Computed values

Calculations on an O atom occupying a N lattice site neighboring a B atom occupying a Si lattice site (O$_{N}$–B$_{Si}$) in β-silicon nitride (charge -1, spin 1/2, on the N site with 3 Si at a mean 1.74 Å, about C1 symmetry, nucleus: N with 3 Si at 1.71 to 1.74 Å, 2.86 Å from the atom with the most spin) with DFT-HSE06 (remark: this charge is never the stable one) yield a principal ¹⁴N hyperfine value (smallest in size) of 17.6 MHz, a principal ¹⁴N hyperfine value (middle in size) of 17.6 MHz, a principal ¹⁴N hyperfine value (largest in size) of 20.8 MHz and a core-polarization part of the isotropic ¹⁴N hyperfine coupling of -0.49 MHz.